Simulation summary

According to TASK, a Si dangling bond (backed by three Si, a model of the Pb1 centre) with added O near the interface of Si(001)/SiO₂ interface (depth in Si = 0.7 Å, relative to interface 2) (remark: one site in one model; a lower structure may be missing; the passivant also bonds to other atoms; the defect moves or rebonds away from this site; a nearby site is lower; the same calculation in HSE06 missed its lab check) has a thermodynamic transition level ε(0/-1) relative to the Si valence band maximum of 0.58 eV.